Relaxed structures from a DFT study of an O vacancy near the interface of orthorhombic HfO2(100) on amorphous SiO2

They can include metastable forms and reference structures, such as a clean host or a free molecule. Learned potentials proposed many of the starting structures, and made any amorphous part.

A periodic cell (Hf50O173Si37, charge -2), relaxed in HSE06:
260
Lattice="11.2608 0 0 0.0512 11.2991 0 0 0 25.829" pbc="T T T"
O 9.647 7.964 0.009
O 11.168 10.208 0.04
O 6.716 1.063 0.123
O 2.878 6.003 0.15
O 4.936 7.634 0.234
O 9.276 1.882 0.254
O 0.349 6.767 0.313
O 7.237 8.848 0.268
O 4.889 4.159 0.389
O 2.447 10.918 0.393
Hf 9.07 4.109 0.946
Hf 2.388 1.833 0.959
Hf 1.096 4.964 0.982
Hf 3.545 9.303 1.126
Hf 11.246 8.565 1.206
Hf 5.875 2.792 1.333
Hf 4.615 5.86 1.306
Hf 6.803 10.689 1.273
Hf 10.413 0.606 1.44
Hf 8.189 7.377 1.409
O 8.752 10.709 1.744
O 4.218 1.614 1.779
O 10.857 3.692 1.836
O 6.551 6.196 1.87
O 1.848 8.427 1.893
O 7.653 3.323 2.394
O 1.998 3.388 2.415
O 5.304 10.052 2.405
O 0.933 1.089 2.45
O 3.163 5.563 2.632
O 8.846 5.59 2.565
O 9.874 7.905 2.56
O 6.452 1.018 2.7
O 4.138 7.874 2.659
O 10.982 10.191 2.675
O 0.696 6.123 2.932
O 5.27 4.036 2.984
O 7.47 8.643 2.98
O 3.009 10.682 3.014
O 9.752 1.625 3.094
Hf 4.59 0.517 3.615
Hf 0.244 2.839 3.617
Hf 7.024 5.103 3.644
Hf 2.403 7.299 3.631
Hf 9.232 9.657 3.732
Hf 7.907 1.805 4.021
Hf 3.404 4.063 4.009
Hf 10.249 6.28 4.03
Hf 5.628 8.558 3.984
Hf 1.252 10.834 3.994
O 3.47 1.974 4.438
O 10.279 4.223 4.501
O 5.793 6.5 4.466
O 1.239 8.755 4.499
O 8.051 11.057 4.515
O 0.493 1.289 5.02
O 7.254 3.557 5.027
O 5.029 10.319 5.015
O 2.729 5.805 5.095
O 9.516 8.078 5.055
O 1.65 3.546 5.175
O 8.424 5.808 5.198
O 6.136 1.295 5.27
O 3.92 8.05 5.253
O 10.669 10.338 5.253
O 9.111 2.018 5.736
O 4.641 4.255 5.688
O 0.163 6.52 5.709
O 6.913 8.793 5.674
O 2.44 11.05 5.71
Hf 2.265 1.809 6.273
Hf 9.051 4.071 6.293
Hf 4.535 6.324 6.287
Hf 0.058 8.606 6.29
Hf 6.796 10.857 6.285
Hf 10.3 0.628 6.636
Hf 5.806 2.868 6.648
Hf 8.073 7.405 6.618
Hf 3.597 9.64 6.638
Hf 1.341 5.118 6.655
O 4.093 1.723 7.136
O 10.88 3.962 7.134
O 6.379 6.221 7.1
O 1.893 8.495 7.124
O 8.626 10.767 7.149
O 0.818 1.147 7.606
O 9.859 7.928 7.642
O 5.366 10.187 7.628
O 7.587 3.423 7.677
O 3.12 5.651 7.658
O 1.981 3.382 7.837
O 8.724 5.67 7.818
O 10.997 10.188 7.825
O 6.453 1.145 7.891
O 4.23 7.938 7.862
O 0.748 6.227 8.336
O 7.484 8.52 8.331
O 9.708 1.717 8.385
O 5.223 3.951 8.377
O 3.022 10.771 8.367
Hf 4.669 0.657 8.941
Hf 0.191 2.864 8.93
Hf 6.906 5.196 8.911
Hf 2.475 7.385 8.906
Hf 9.194 9.7 8.889
Hf 10.165 6.364 9.216
Hf 1.196 10.829 9.246
Hf 7.858 1.901 9.299
Hf 3.394 4.017 9.339
Hf 5.656 8.65 9.293
O 5.658 6.567 9.681
O 1.203 8.735 9.668
O 10.21 4.298 9.758
O 3.474 1.984 9.888
O 8.139 11.169 9.894
O 0.576 1.266 10.165
O 2.741 5.81 10.23
O 9.539 8.122 10.228
O 5.089 10.42 10.207
O 1.545 3.569 10.447
O 7.236 3.705 10.357
O 8.371 5.934 10.399
O 10.642 10.34 10.368
O 6.096 1.444 10.534
O 3.848 8.171 10.56
O 8.973 2.153 11.037
O 4.616 4.278 11.042
O 11.274 6.497 11.026
O 6.908 8.869 10.961
O 2.223 10.854 11.149
Hf 0.1 8.623 11.429
Hf 9.021 4.205 11.488
Hf 4.409 6.381 11.457
Hf 2.111 1.686 11.62
Hf 6.628 10.903 11.597
Hf 9.78 0.406 11.745
Hf 8.187 7.519 11.847
Hf 1.179 5.09 11.939
Hf 5.916 3.051 12.068
O 6.351 6.296 12.157
Hf 3.277 9.54 12.336
O 10.812 3.801 12.388
O 1.761 8.308 12.357
O 8.321 10.869 12.561
O 2.914 5.925 12.787
O 2.27 3.384 12.908
O 9.858 8.2 12.878
O 3.467 0.956 12.968
O 6.085 1.237 13.035
O 8.795 5.777 12.969
O 10.943 10.363 12.957
Si 11.087 2.213 13.053
O 5.163 10.332 13.07
O 7.516 3.767 13.178
O 4.613 7.675 13.209
O 4.746 3.456 13.632
Si 6.086 7.144 13.58
O 7.281 8.178 13.564
Si 4.805 0.506 13.749
O 0.748 5.776 13.816
Si 10.296 9.31 14.006
Si 7.843 5.106 14.117
Si 3.245 3.536 14.211
Si 2.231 6.109 14.31
O 2.727 9.844 14.256
O 0.137 2.556 14.637
O 6.503 5.928 14.617
O 0.281 8.755 14.859
O 2.964 4.886 15.07
O 9.151 9.611 15.116
O 2.46 7.405 15.231
Si 1.857 8.909 15.219
O 2.943 2.392 15.345
O 4.831 0.699 15.378
O 8.72 4.952 15.472
O 0.388 0.271 15.976
Si 11.173 1.814 16.01
Si 4.134 1.882 16.28
O 9.585 1.756 16.389
O 9.475 7.346 16.431
O 5.11 3.169 16.531
Si 9.169 8.933 16.59
Si 9.421 5.758 16.694
O 1.76 9.493 16.761
O 10.839 5.052 17.032
O 0.664 2.672 17.175
Si 0.527 10.466 17.154
O 7.537 3.048 17.341
O 7.735 9.126 17.381
O 10.374 9.669 17.404
Si 8.81 2.17 17.728
Si 6.079 3.555 17.749
O 3.667 1.453 17.797
Si 11.156 3.802 18.023
O 8.659 5.551 18.099
O 6.128 5.124 18.179
O 0.727 0.045 18.505
O 8.309 0.86 18.524
O 9.825 3.069 18.623
Si 7.058 8.895 18.849
O 5.589 2.701 19.036
Si 7.373 5.799 19
O 5.444 8.999 19.143
Si 4.237 1.853 19.273
O 0.759 4.287 19.282
O 7.34 7.375 19.277
O 1.294 6.857 19.654
Si 8.463 0.08 19.918
O 7.73 9.974 19.851
O 0.617 9.337 20
Si 0.325 10.905 19.984
O 4.62 0.51 20.065
O 3.319 2.678 20.348
Si 1.194 5.394 20.337
O 10.038 11.112 20.268
O 7.505 5.091 20.443
O 3.101 8.659 20.419
Si 1.561 8.186 20.537
Si 4.702 8.754 20.58
O 2.659 5.098 20.918
O 1.037 0.431 21.124
O 7.928 1.015 21.102
O 5.107 4.365 21.198
O 5.23 7.426 21.34
Si 3.596 3.9 21.407
Si 4.675 0.176 21.65
O 0.207 5.479 21.628
O 5.083 9.914 21.648
Si 6.602 4.643 21.698
O 1.029 7.914 22.046
O 7.237 3.292 22.285
O 3.281 0.418 22.371
O 5.742 1.089 22.444
Si 7.234 1.692 22.358
Si 1.711 0.653 22.556
O 6.506 5.781 22.847
Si 0.452 6.588 22.796
Si 5.47 7.027 22.892
O 3.387 3.65 23
O 1.408 2.131 23.138
O 4.085 6.697 23.629
O 8.066 1.373 23.717
O 10.356 6.727 23.654
O 6.162 8.234 23.741
O 1.243 10.877 23.659
O 1.626 6.221 23.821
Si 2.523 2.846 24.122
Si 2.823 6.958 24.65
O 3.319 1.736 24.953
Si 7.907 1.9 25.221
O 2.659 8.479 25.15
Si 5.857 8.677 25.249
Si 1.147 11.055 25.247
Si 10.152 6.421 25.255
O 1.876 3.572 25.476
O 10.642 4.783 25.513
O 7.426 3.4 25.579
O 5.187 10.097 25.634
O 0.584 1.222 25.754
O 8.602 5.88 25.798

A periodic cell (Hf100O347Si74, charge +2), relaxed in HSE06:
521
Lattice="11.312 11.2991 0 -11.2096 11.2991 0 0 0 25.829" pbc="T T T"
O -1.619 7.961 -0.001
O -0.102 10.223 0.032
O -1.566 19.276 0.011
O -4.497 12.381 0.148
O 6.769 12.372 0.147
O -0.044 21.529 0.054
O 2.868 6.013 0.153
O 4.937 7.65 0.215
O -6.325 7.651 0.216
O 2.919 17.313 0.151
O 0.338 6.756 0.318
O -4.024 8.845 0.267
O 7.237 8.847 0.266
O -1.939 13.215 0.302
O 9.324 13.197 0.294
O 0.385 18.064 0.323
O -8.813 10.923 0.401
O 2.442 10.914 0.378
O -6.346 15.445 0.431
O 4.919 15.44 0.434
Hf -8.808 13.136 0.949
Hf 2.455 13.131 0.934
Hf -2.134 15.417 0.943
Hf 1.137 16.254 0.935
Hf -2.182 4.103 0.95
Hf 1.089 4.955 0.951
Hf -7.717 9.287 1.074
Hf 3.542 9.284 1.059
Hf -0.014 8.568 1.173
Hf 0.041 19.871 1.189
Hf 4.613 5.881 1.274
Hf -4.461 10.687 1.252
Hf 6.808 10.683 1.254
Hf 4.667 17.178 1.271
Hf -3.07 7.372 1.391
Hf -0.786 11.905 1.419
Hf 10.474 11.906 1.443
Hf -5.33 14.09 1.351
Hf 5.938 14.084 1.352
Hf -3.016 18.68 1.396
O -2.508 10.707 1.75
O 8.758 10.706 1.763
O -6.991 12.908 1.804
O 4.276 12.898 1.784
O -0.343 15.007 1.845
O -0.395 3.697 1.864
O -4.711 6.18 1.879
O 1.848 8.425 1.887
O -4.662 17.49 1.881
O 1.903 19.732 1.902
O 2.014 3.388 2.448
O -5.95 10.064 2.404
O 5.315 10.055 2.396
O 0.991 12.391 2.443
O -3.54 14.626 2.418
O 7.726 14.615 2.426
O 2.069 14.692 2.43
O 0.938 1.092 2.479
O -1.377 7.9 2.543
O -2.408 5.585 2.582
O -7.108 7.882 2.638
O 4.149 7.879 2.635
O -2.356 16.892 2.572
O -1.325 19.204 2.552
O 3.215 5.564 2.653
O -0.267 10.186 2.659
O -4.744 12.316 2.714
O 6.519 12.311 2.728
O 3.278 16.868 2.658
O -0.215 21.489 2.69
O 0.719 6.118 2.95
O 0.778 17.423 2.947
O -3.785 8.633 2.984
O 7.481 8.639 2.99
O 3.015 10.682 3.019
O -5.916 15.286 3.044
O 5.352 15.276 3.046
O -1.489 1.619 3.132
O -8.249 10.688 3.056
O -1.439 12.921 3.105
Hf 0.263 2.83 3.615
Hf -4.232 5.087 3.634
Hf 2.411 7.294 3.591
Hf -6.617 11.815 3.598
Hf 4.64 11.806 3.584
Hf 0.316 14.137 3.592
Hf -4.181 16.394 3.627
Hf 2.467 18.596 3.6
Hf -2.028 9.657 3.685
Hf 9.237 9.656 3.707
Hf -5.633 8.559 3.949
Hf 5.63 8.56 3.943
Hf 3.42 4.053 4.005
Hf -1.001 6.274 4.005
Hf -10.004 10.836 3.993
Hf 1.257 10.834 3.958
Hf -3.285 13.106 3.993
Hf 7.974 13.099 4.021
Hf 3.476 15.352 3.998
Hf -0.941 17.578 4
O -0.951 4.217 4.544
O -5.451 6.499 4.483
O 5.805 6.502 4.483
O 1.249 8.746 4.498
O -3.196 11.055 4.518
O 8.077 11.053 4.542
O -7.729 13.258 4.493
O 3.541 13.26 4.463
O -0.905 15.522 4.513
O 1.305 20.051 4.513
O -1.731 8.071 5.035
O -6.219 10.316 5.019
O 5.051 10.318 5.01
O 0.564 12.583 5.009
O -3.932 14.853 5.045
O -1.671 19.372 5.043
O 0.508 1.289 5.078
O 2.737 5.802 5.106
O 7.337 14.849 5.06
O 2.797 17.1 5.109
O 1.67 3.535 5.222
O -2.824 5.798 5.206
O -7.331 8.05 5.24
O 3.928 8.052 5.236
O -0.593 10.339 5.228
O 1.723 14.836 5.207
O -2.779 17.107 5.194
O -5.062 12.593 5.288
O 6.218 12.59 5.321
O -0.533 21.636 5.285
O 0.162 6.505 5.734
O -4.34 8.791 5.675
O 6.925 8.797 5.675
O 2.451 11.044 5.708
O -2.083 13.322 5.743
O 4.711 15.545 5.719
O -6.549 15.551 5.721
O 0.222 17.809 5.723
O -8.822 11.047 5.753
O 9.183 13.305 5.787
Hf 4.556 6.321 6.239
Hf 0.063 8.6 6.228
Hf -4.439 10.849 6.242
Hf 2.344 13.09 6.245
Hf 4.61 17.615 6.248
Hf -2.188 4.06 6.276
Hf 6.833 10.844 6.264
Hf -8.915 13.09 6.277
Hf -2.135 15.369 6.254
Hf 0.135 19.888 6.257
Hf 1.35 5.109 6.636
Hf -3.186 7.393 6.563
Hf -7.64 9.631 6.601
Hf 3.636 9.643 6.579
Hf -0.888 11.926 6.572
Hf 10.38 11.914 6.636
Hf -5.355 14.162 6.622
Hf 5.886 14.165 6.641
Hf 1.415 16.413 6.635
Hf -3.126 18.703 6.561
O -4.86 6.194 7.11
O 1.904 8.515 7.117
O -2.624 10.788 7.14
O -4.822 17.533 7.12
O 1.972 19.784 7.123
O -0.37 3.948 7.211
O 8.646 10.787 7.19
O 4.16 13.038 7.18
O -7.097 13.057 7.203
O -0.314 15.27 7.159
O -1.408 7.93 7.616
O -5.88 10.206 7.632
O 5.385 10.2 7.626
O 0.874 12.436 7.572
O -1.354 19.236 7.616
O 0.837 1.136 7.707
O 3.146 5.633 7.666
O -3.593 14.735 7.694
O 7.662 14.713 7.713
O 3.202 16.932 7.677
O -2.511 5.65 7.828
O -6.986 7.936 7.839
O 4.247 7.951 7.844
O -0.267 10.171 7.778
O -2.471 16.969 7.797
O 1.988 3.371 7.894
O -4.703 12.451 7.914
O 2.034 14.675 7.904
O -0.195 21.479 7.866
O 6.546 12.444 7.96
O -3.767 8.529 8.315
O 7.495 8.53 8.332
O 3.054 10.775 8.349
O 0.822 17.549 8.338
O 0.769 6.235 8.359
O -8.219 10.766 8.39
O -1.469 13.032 8.401
O -5.93 15.244 8.401
O 5.299 15.229 8.422
O -1.518 1.745 8.477
Hf 2.479 7.432 8.828
Hf -2.085 9.715 8.83
Hf 2.568 18.688 8.842
Hf 0.186 2.842 8.936
Hf -4.341 5.186 8.883
Hf 9.207 9.675 8.866
Hf -6.47 11.9 8.899
Hf 4.75 11.929 8.909
Hf 0.231 14.166 8.903
Hf -4.279 16.521 8.88
Hf -1.111 6.427 9.142
Hf 1.203 10.793 9.108
Hf -1.052 17.666 9.124
Hf 3.469 4.029 9.229
Hf -10.048 10.823 9.244
Hf 5.671 8.649 9.265
Hf -5.576 8.66 9.269
Hf -3.305 13.23 9.295
Hf 7.915 13.218 9.326
Hf 3.469 15.307 9.316
O 1.198 8.745 9.64
O -5.564 6.572 9.684
O 5.624 6.553 9.695
O 1.319 20.059 9.656
O -0.942 15.625 9.79
O -0.843 4.37 9.912
O -3.045 11.223 9.911
O 8.293 11.22 9.973
O -7.668 13.227 9.957
O 3.565 13.235 9.975
O 0.666 12.518 10.084
O 2.73 5.799 10.178
O -1.723 8.152 10.196
O -6.112 10.421 10.227
O 5.101 10.412 10.201
O 2.782 17.097 10.232
O -1.634 19.391 10.184
O -0.62 10.37 10.303
O 0.551 1.259 10.382
O -2.854 5.929 10.377
O -3.935 15.022 10.369
O 7.349 14.996 10.393
O -2.84 17.274 10.373
O -0.517 21.576 10.437
O 1.679 3.494 10.498
O -7.382 8.15 10.516
O 3.841 8.139 10.567
O 6.204 12.741 10.601
O -5.051 12.761 10.556
O 1.65 14.812 10.587
O -4.289 8.916 10.944
O 6.938 8.911 10.937
O -0.021 6.597 10.998
O -6.618 15.572 11.034
O 4.69 15.579 11.033
O 0.066 17.801 10.986
O 2.222 10.804 11.101
O -8.909 10.892 11.133
O -2.122 13.52 11.114
O -2.155 2.22 11.188
Hf 4.422 6.347 11.438
Hf 0.074 8.693 11.399
Hf 4.508 17.667 11.414
Hf 0.21 19.795 11.362
Hf -2.241 4.26 11.494
Hf 1.203 5.186 11.472
Hf 2.198 12.842 11.482
Hf -8.897 12.907 11.476
Hf -2.193 15.596 11.461
Hf -4.525 10.939 11.604
Hf -1.258 11.746 11.632
Hf 9.778 11.664 11.609
Hf 6.563 10.907 11.661
Hf -3.073 7.529 11.807
Hf 1.315 16.505 11.823
Hf -3.004 18.904 11.844
Hf -5.235 14.347 12.026
Hf 5.928 14.339 12.105
O -4.854 17.629 12.124
O -4.89 6.313 12.153
O 1.718 8.246 12.311
Hf 3.249 9.448 12.296
Hf -7.855 9.472 12.28
O 1.873 19.584 12.305
O -0.331 4.008 12.462
O -2.806 11.044 12.533
O -0.403 15.285 12.483
O 8.264 10.985 12.572
O 0.332 12.797 12.585
O 2.619 5.84 12.774
O -1.424 8.18 12.84
O 3.046 17.128 12.795
O -1.357 19.921 12.752
O -0.325 10.309 12.893
O -2.473 5.764 12.971
O -6.057 10.393 13.029
O 3.421 12.276 12.975
O -7.66 12.4 12.963
O -2.393 17.191 12.956
O -6.639 7.72 13.137
O 5.074 10.329 13.069
O 6.021 12.545 13.097
O -5.051 12.583 13.066
O -3.65 15.136 13.144
O 4.541 7.548 13.218
O 10.799 10.986 13.203
O 1.93 14.618 13.232
O 7.504 15.084 13.208
O 1.94 3.239 13.273
Si 0.324 14.18 13.395
O -3.979 8.226 13.522
O 7.221 8.236 13.528
O -6.555 14.728 13.502
Si 6.075 7.143 13.564
Si -5.167 7.191 13.56
O 4.561 14.735 13.556
O 0.828 17.166 13.707
Si -6.343 11.843 13.75
Si 4.739 11.79 13.782
Si 0.438 3.755 13.855
Si -1.008 9.292 13.976
Si -0.927 20.954 13.991
Si -3.457 5.129 14.131
O -8.462 9.908 14.135
Si -3.323 16.466 14.11
O 2.702 9.752 14.206
Si 3.307 3.433 14.321
Si 2.29 17.462 14.275
O 0.732 5.257 14.395
Si 2.241 5.96 14.393
Si 3.195 14.847 14.368
O -4.786 5.98 14.608
O -4.688 17.246 14.593
O 0.374 20.263 14.644
O -0.229 2.589 14.668
O 0.238 8.696 14.792
O -0.216 13.984 14.848
O 3.177 4.858 15.076
O -2.136 9.629 15.08
O 9.149 9.704 15.143
O 2.917 16.236 15.135
O 2.508 18.795 15.12
Si 1.93 20.314 15.1
O 2.34 7.317 15.19
Si 1.802 8.857 15.177
O -2.543 4.973 15.45
O -6.352 11.991 15.374
O 4.732 11.969 15.4
O -8.267 13.629 15.442
O 2.869 13.688 15.447
O -2.438 16.295 15.437
O -10.849 11.628 15.967
O 0.437 11.599 15.953
Si -0.257 1.797 16.09
Si -0.168 13.072 16.182
O -1.845 7.377 16.405
Si -7.035 13.116 16.358
Si 4.091 13.144 16.354
O -1.68 18.685 16.37
O 9.497 12.961 16.468
O -6.119 14.458 16.511
O 5.054 14.456 16.509
Si -2.136 8.971 16.58
O -9.458 9.564 16.637
O -1.713 12.875 16.595
Si -2.01 20.264 16.596
Si -1.91 5.8 16.714
O 1.73 9.463 16.691
Si -1.774 17.106 16.691
O -0.385 16.355 17.049
O -0.498 5.089 17.064
Si 0.53 10.458 17.128
Si 0.629 21.794 17.133
O 0.535 2.72 17.155
O 0.626 13.952 17.276
O -3.699 14.412 17.293
O 7.489 14.402 17.275
O 7.783 9.128 17.412
O -3.558 9.174 17.373
O -0.897 9.692 17.351
O -0.764 20.975 17.372
Si -5.156 14.913 17.729
Si 6.03 14.887 17.725
Si -2.516 13.493 17.846
Si 8.704 13.492 17.77
O -7.477 12.68 17.854
O 3.659 12.717 17.857
Si -0.216 3.835 18.064
O -2.712 5.567 18.07
Si -0.125 15.131 18.094
O -5.112 16.487 18.122
O 6.072 16.457 18.138
O -2.585 16.923 18.057
O -10.352 11.324 18.484
O 0.856 11.296 18.473
O -1.556 3.094 18.62
O 8.118 12.245 18.589
O -3.149 12.28 18.68
O -1.477 14.426 18.674
Si -4.241 8.926 18.852
Si 7.07 8.912 18.878
Si -3.995 5.817 18.981
O 5.568 14.037 19.013
O -5.635 14.079 19.022
Si -3.867 17.129 18.982
O 5.452 9.037 19.149
O -4.009 7.39 19.238
O -5.847 9.076 19.158
O 0.685 4.286 19.296
O 7.321 7.391 19.314
Si -6.924 13.161 19.325
Si 4.253 13.156 19.321
O 0.766 15.615 19.319
O 1.269 6.858 19.647
O 1.321 18.194 19.665
O -3.499 9.94 19.863
O 7.764 9.973 19.88
Si 0.326 10.906 19.95
Si 8.476 11.414 19.923
Si 0.384 22.24 19.947
O 0.551 9.327 20.016
O 10.047 11.263 20.038
Si -2.79 11.38 19.965
O 0.589 20.661 20.035
O -1.22 11.216 20.092
O 4.708 11.84 20.107
O -6.457 11.866 20.139
Si 1.161 5.398 20.339
O -3.829 5.086 20.403
O -8.203 8.727 20.405
O 3.074 8.686 20.375
O -7.901 13.966 20.352
O 3.314 13.977 20.371
O -3.736 16.354 20.387
Si 1.224 16.733 20.355
Si 1.54 8.192 20.527
Si 1.578 19.527 20.548
Si -6.599 8.795 20.588
Si 4.677 8.768 20.57
O 2.627 5.082 20.899
O 2.691 16.422 20.918
O 1.074 11.72 21.106
O -10.218 11.75 21.13
O 8.026 12.269 21.191
O 5.125 15.642 21.199
O -6.126 15.666 21.194
O -6.083 7.444 21.321
O 5.184 7.426 21.323
O -3.255 12.179 21.26
Si 3.575 3.901 21.404
Si 3.608 15.212 21.412
O 0.181 5.483 21.629
O 0.234 16.81 21.639
O -6.217 9.92 21.692
O 5.051 9.908 21.663
Si -6.517 11.492 21.716
Si 4.731 11.476 21.686
Si -4.619 15.923 21.667
Si 6.619 15.931 21.686
O 1.048 7.907 22.049
O 1.086 19.239 22.068
O -3.986 14.565 22.243
O 7.273 14.588 22.27
O 3.323 11.738 22.375
O -7.948 11.762 22.351
Si -3.977 12.974 22.421
Si 7.287 12.99 22.392
Si -9.519 11.968 22.549
Si 1.749 11.95 22.536
O 5.805 12.367 22.497
O -5.466 12.372 22.567
O -4.785 5.784 22.821
Si 0.445 6.59 22.79
O -4.701 17.076 22.805
Si 0.486 17.916 22.8
Si -5.812 7.036 22.864
Si 5.466 7.017 22.863
O 3.372 3.658 23
O 3.404 14.975 23.007
O 1.437 13.422 23.134
O 1.385 2.137 23.156
O 4.092 6.682 23.634
O 1.234 10.873 23.644
O 4.123 18.012 23.628
O -0.908 6.726 23.656
O -5.097 8.231 23.721
O 6.169 8.219 23.72
O -10.015 10.888 23.663
O -0.871 18.052 23.659
O 1.613 6.205 23.824
O -3.112 12.715 23.769
O 8.132 12.703 23.751
O 1.649 17.527 23.837
Si 2.517 2.848 24.114
Si 2.554 14.14 24.104
Si 2.818 6.944 24.627
Si 2.859 18.259 24.636
O 3.362 13.04 24.945
O -7.894 13.042 24.959
O 2.649 8.468 25.139
Si -1.115 6.415 25.245
Si -5.393 8.683 25.22
Si 5.869 8.68 25.216
Si -10.113 11.069 25.245
Si 1.142 11.062 25.224
Si 7.959 13.213 25.246
Si -1.069 17.731 25.246
O 2.692 19.78 25.158
Si -3.304 13.225 25.258
O 1.879 3.572 25.483
O -0.623 4.77 25.515
O 1.916 14.866 25.471
O -0.578 16.084 25.502
O -6.063 10.103 25.62
O 5.198 10.1 25.613
O -3.798 14.721 25.621
O 7.469 14.708 25.62
O 0.588 1.232 25.778
O -2.657 5.873 25.808
O 0.636 12.525 25.752
O -2.612 17.188 25.804
